Calculated properties

phosphorus at the Σ5 (310)[001] symmetric tilt grain boundary in fcc copper, one solute per 0.81 nm² of boundary area by RPBE (remark: the same calculation in r2SCAN missed its lab check) → E$_{seg}$ at the most favorable segregation site, relative to a substitutional site in bulk Cu (negative if bound) -0.65 eV